AlN, Be-on-Al substitution paired with a B-on-Al substitution, charge 0, spin 1/2, about C1 symmetry, nucleus: N with 1 B at 1.60 Å and 2 Al at 1.95 to 1.96 Å, with the most spin by r2SCAN on HSE06 geometries (remark: in a test radical the isotropic part was over 25% off the all-electron value) → a$_{iso}$(¹⁴N) 50.5 MHz, ¹⁴N anisotropic hyperfine constant b (A∥ = a + 2b) 36.6 MHz
wurtzite GaN [P63mc], Li on Ga's site next to O on N's site, charge 0, spin 1/2, about Cs symmetry, nucleus: N with 3 Ga at 1.94 Å, with the most spin by r2SCAN on HSE06 geometries (remark: in a test radical the isotropic part was over 25% off the all-electron value) → a$_{iso}$(¹⁴N) 48.5 MHz, ¹⁴N anisotropic hyperfine constant b (A∥ = a + 2b) 33.0 MHz
h-BN, B-on-N antisite paired with an Al-on-B substitution, at the measured lattice, charge +3, spin 1/2, about Cs symmetry, nucleus: N with 4 B at 1.54 to 1.57 Å, 1.57 Å from the atom with the most spin by HSE06 → a$_{iso}$(¹⁴N) 4.58 MHz, ¹⁴N anisotropic hyperfine constant b (A∥ = a + 2b) 1.67 MHz, e²Qq/h (¹⁴N) 1.07 MHz, quadrupolar asymmetry parameter η$_{Q}$ 0.10, ∫(ρ↑ − ρ↓) dV over the atom's Voronoi cell 0.023 electrons, PAW-sphere s spin population of the atom 0.001 electrons
beta-Si3N4 [P63/m], interstitial Rh, charge 0, spin 1/2, about C1 symmetry, nucleus: N with 3 Si at 1.75 Å, 2.58 Å from the atom with the most spin by PBEsol on HSE06 geometries → a$_{iso}$(¹⁴N) 7.62 MHz, ¹⁴N anisotropic hyperfine constant b (A∥ = a + 2b) 1.86 MHz, e²Qq/h (¹⁴N) -1.34 MHz, ∫(ρ↑ − ρ↓) dV over the atom's Voronoi cell 0.037 electrons